Calculated properties

## ordered Ti0.8Zr0.2Se2 in P-3m1, #164, lattice fixed to that of Hf4ZrSe10
DFT-LDA results
remark: doubtful
electronic density of states near the Fermi level (within about 0.4 eV): 0.338 states/eV per atom

## O4 Ta1 Ti1 in P-42_1m, #113, -2.25% (001) biaxial strain, out-of-plane dimension fixed
GGA-PBEsol results
electronic density of states near the Fermi level (within about 0.4 eV): 0.543 states/eV per atom
electron spin polarization in an energy window around E_F: 30.88 %
maximum spin magnetic moment on a single atom: 0.410 μ_B
strain energy E_s: 20.18 meV/atom
average in-plane normal stress (+ tensile, − compressive): -12.93 GPa

## Al7 Nb3 Ru2 in Fmmm, #69, (100) in-plane biaxial strain of -1.5%
LDA+SOC results
electronic density of states near the Fermi level (within about 0.4 eV): 0.702 states/eV per atom

## L11 CoPt, collinear AFM, moments changing sign from one (0001) plane to the next
GGA-PBEsol results
electronic density of states near the Fermi level (within about 0.4 eV): 1.473 states/eV per atom
maximum spin magnetic moment on a single atom: 1.743 μ_B
total energy with respect to the ferromagnetically initialised solution: 87.72 meV per Co atom
experiment: CoPt (CuAuI type, P4/mmm): ordered moment 1.6 μB (for Co, ordered)

## ZrMoSi4 in P2
revTPSS results
electronic density of states near the Fermi level (within about 0.4 eV): 0.312 states/eV per atom

## Hf2 O8 V1 Zr1 in Cmmm, #65, (001) in-plane biaxial strain of -1.2%
vdW-DF results
electronic density of states near the Fermi level (within about 0.4 eV): 0.256 states/eV per atom
electron spin polarization in an energy window around E_F: 99.43 %
maximum spin magnetic moment on a single atom: 0.988 μ_B
strain energy E_s: 2.995 meV/atom
average in-plane normal stress (+ tensile, − compressive): -3.944 GPa

## Al1 As1 Ga1 N1 in Pm, #6
GGA-PBEsol results
electronic density of states near the Fermi level (within about 0.4 eV): 0.110 states/eV per atom

## F3 Hg1 Ni1 in Pm-3m, #221, spin polarisation off
SCAN results
electronic density of states near the Fermi level (within about 0.4 eV): 0.722 states/eV per atom

## Hf1 N3 Ta1 Ti1 in P-3m1, #164, (0001) in-plane biaxial strain of +1.5%
GGA-PBE results
electronic density of states near the Fermi level (within about 0.4 eV): 0.386 states/eV per atom

## Ir2 Ru1 Si8 Ti1 in P2/m, #10, under an applied pressure of 4 GPa
GGA-PBEsol results
electronic density of states near the Fermi level (within about 0.4 eV): 0.388 states/eV per atom

## Ge2 Pd2 Pt1 Ti1 in P2/m, #10
GGA-PBE results
electronic density of states near the Fermi level (within about 0.4 eV): 0.670 states/eV per atom

## W3Mo5N8 in P-3m1, -3% uniaxial strain along [1-100], other dimensions held
r²SCAN results
electronic density of states near the Fermi level (within about 0.4 eV): 0.338 states/eV per atom
strain energy E_s: 20.32 meV/atom
longitudinal stress in uniaxial tension (+) or compression (−): -21.75 GPa

## ordered Zr0.5Ti0.5N in C2/m, #12, -4.5% uniaxial strain parallel to [001]
GGA-PBEsol results
electronic density of states near the Fermi level (within about 0.4 eV): 0.372 states/eV per atom
strain energy E_s: 27.81 meV/atom
longitudinal stress in uniaxial tension (+) or compression (−): -18.87 GPa

## Co2 Ge1 in Pnma, #62
revPBE results
electronic density of states near the Fermi level (within about 0.4 eV): 1.015 states/eV per atom
electron spin polarization in an energy window around E_F: -37.03 %
maximum spin magnetic moment on a single atom: 0.883 μ_B

## Cs1 K2 in P6_3/mmc, #194, (0001) in-plane biaxial strain of -1%
DFT-LDA results
electronic density of states near the Fermi level (within about 0.4 eV): 0.836 states/eV per atom
average in-plane normal stress (+ tensile, − compressive): -0.082 GPa

## Cr1 Mo2 N6 Ti3 in P-6, #174
AM05 results
electronic density of states near the Fermi level (within about 0.4 eV): 0.307 states/eV per atom
maximum spin magnetic moment on a single atom: 0.066 μ_B